[r2SCAN+rVV10] Na2HgGe [Cmcm]: magnetic moment per atom = 0.00 μB per atom
[PBE0] stishovite (silicon dioxide) [P42/mnm]: magnetic moment per atom = 0.00 μB per atom
[r2SCAN] Fe3Co3N2 [P321]: magnetic moment per atom = 0.00 μB per atom
[r2SCAN+U] K2Cu3O4 [C2/m]: magnetic moment per atom = 0.00 μB per atom